Crystal  Space group  Functional  Density of states within about 0.2 eV of the Fermi level [states/eV per atom]
trigonal Ga₂Pd₂YLa  No. 164  LDA  0.810
hexagonal Au₂ScHgSi₂  No. 187  SCAN  0.302